The band of the C-C stretch of CH bonded to two C and Hf (mixed with the bend of CH bonded to two C and Hf; the higher in wavenumber of 2 such; 4 modes per cell) at the reacting site after the step O-Hf(C5H5)2Cl* + H2O → O-Hf(C5H5)2(OH)* + HCl (earlier: HfCp2Cl2 binds at O-H and loses Cl as HCl) on α-cristobalite SiO2(101) with 4.9 single silanols per nm² (1.6 nm² cell) was studied in rev-vdW-DF2 (remark: the product may have lower forms), where its mean bond length ⟨r⟩ of the stretching bonds equals 1.421 Å.
The band of the Al-O stretch of OH bonded to two Al (3 modes per cell) at the reacting site after the step O-SiMe3* + Al2Me6 → O-Al2Me5* + SiMe4 (earlier: SiMe3(NMe2) binds at O-H and loses NMe2 as HNMe2) on hydroxylated (0001) surface of α-Al2O3 at a bridging OH coverage of 15.3 nm⁻² (1.4 nm² cell) was studied in PBEsol (remark: the product may have lower forms), where its mean bond length ⟨r⟩ of the stretching bonds equals 1.827 Å.
The band of the O-H stretch of hydrogen-bonded OH bonded to two Hf (the lower in wavenumber of 2 such; one mode per cell) at the reacting site before the step O-H* + O-MoO2Cl* → (O)2MoO2* + HCl (earlier: MoO2Cl2 binds at O-H and loses Cl as HCl) on hydroxylated monoclinic HfO2(-111), with 2.3 terminal OH and 2.3 bridging OH per nm² (1.3 nm² cell) was studied in PBEsol (remark: other bonds also changed, which the equation doesn't show), where its mean bond length ⟨r⟩ of the stretching bonds equals 1.022 Å.
The band of the C-H stretch of CH3 bonded to C (the lower in wavenumber of 2 such; one mode per cell) at the reacting site after the step AlMe2(OiPr) → AlMe(OiPr)* + Me* on clean Ru(0001) surface (1.0 nm² cell) was studied in rev-vdW-DF2 (remark: the product may have lower forms), where its mean bond length ⟨r⟩ of the stretching bonds equals 1.111 Å.
Within r²SCAN+rVV10, the band of the antisymmetric C-H stretch of CH3 bonded to N (the 3rd highest in wavenumber of 3 such; 3 modes per cell) at the reacting site after the step N-H* + Hf(NMe2)4 → N-Hf(NMe2)3* + HNMe2 on amorphous Si3N4 surface carrying 4.3 × 10¹⁴ NH2/cm² and 4.3 × 10¹⁴ NH/cm² (1.2 nm² cell) (remark: one small patch, and a learned potential made the glass; the product may have lower forms) is found to have a mean bond length ⟨r⟩ of the stretching bonds of 1.103 Å and a Cartesian interatomic force constant along the bond of 26.7 eV/Å².
Within rev-vdW-DF2, the band of the Ga-O stretch of OH bonded to Ga (one mode per cell) at the reacting site after the step O-SiH3* + H2O → O-SiH2(OH)* + H2 (earlier: SiH3(NiPr2) binds at O-H and loses NiPr2 as HNiPr2) on a-InGaZnO4 surface at a coverage of 6.9 OH/nm² (1.2 nm² cell) (remark: one small patch, and a learned potential made the glass; the product may have lower forms) is found to have a mean bond length ⟨r⟩ of the stretching bonds of 1.845 Å.
Within rev-vdW-DF2, the band of the C-C stretch of CH3 bonded to C (mixed with the N-C stretch of CH2 bonded to C and N; the lower in wavenumber of 2 such; one mode per cell) at the reacting site after the step O-H* + Hf(NEtMe)4 → O-Hf(NEtMe)3* + HNEtMe on Si(100)-(2×1) with 0.5 ML OH and 0.5 ML H (one of each on every dimer, OH all on one side of the row) (1.2 nm² cell) (remark: the product may have lower forms) is found to have a mean bond length ⟨r⟩ of the stretching bonds of 1.530 Å.